DFT results

parallel two-layer stack with PtSe<sub>2</sub> (AbC) below and MgCl<sub>2</sub> (BcA) above, sites lettered from the bottom, anions in capitals, strained to a common lattice
functional: rev-vdW-DF2 with spin-orbit coupling
remark: not checked against measurements
E<sub>VBM</sub>(Γ) − E<sub>vac</sub> (top side): -5.450 eV
layer 1 contribution to the VBM (layers counted from the bottom): 100 %
layer 2 contribution to the VBM (layers counted from the bottom): 0.00 %
E<sub>CBM</sub> − E<sub>vac</sub>(top) at 0.44 of the way from Γ to M: -4.357 eV
fraction of the CBM probability density in layer 1 from the bottom: 99 %
fraction of the CBM probability density in layer 2 from the bottom: 1 %

bilayer of GaSe-type GaInS2 (S-Ga-In-S from the bottom) on ZrS2 in AbC AbbA stacking, sites lettered from the bottom, anions in capitals, strained to a common lattice
functional: r²SCAN+rVV10
remark: not checked against measurements
VBM energy at 0.21 of the way from Γ to K, with the vacuum level above the slab set to zero: -6.757 eV
layer 1 contribution to the VBM (layers counted from the bottom): 13 %
layer 2 contribution to the VBM (layers counted from the bottom): 87 %
CBM at M vs. vacuum (top surface): -5.678 eV
fraction of the CBM probability density in layer 1 from the bottom: 99 %
fraction of the CBM probability density in layer 2 from the bottom: 1 %